Calculated properties

* gallium(II) sulfide (GaS) (space group #166), 2D sheet, layer count 3: r²SCAN+rVV10 IP 6.0 eV [measured: GaS (P63/mmc): ionisation energy 6.5 eV]
* MgZnO2 (100) (space group #31), film thickness 6.5 Å: PBEsol IP 5.8 eV